Simulation summary

compound, space group, functional, formation enthalpy [eV per atom]
YSc₃Zn₄, "P4/mmm, no. 123", r²SCAN, -0.40